At the r2SCAN+rVV10 level, Zn₃In₂F₈ (C2/m) shows an electrons per atom (filled shells, F 2p) of 5.7 and a band centre from the valence band top (filled shells, F 2p) of -4.99 eV. According to r²SCAN, BaPdSi (P2₁3) has a shear modulus of 26.5 GPa, a Young's modulus of 70.4 GPa, a Poisson ratio of 0.33, a density of 6.00 g/cm³, a hydrostatic bulk modulus of 67.7 GPa and a universal anisotropy index of 0.12.